First-principles data

With PET-OMat-S (machine-learned potential), we obtain for cubic Bi₄Au₃La₃ (I-43d) a volume per atom of 28.4 Å^3/atom.

Calculations on orthorhombic CCl₂F₃I (Cmce) (+2.4% axial strain along [001] at fixed cross-section) with r2SCAN+D3(BJ) yield a ⟨d_NN⟩ of 1.783 angstrom, a d_min(F–first shell) of 1.310 angstrom and a longest F bond length in the first coordination shell of 1.317 angstrom.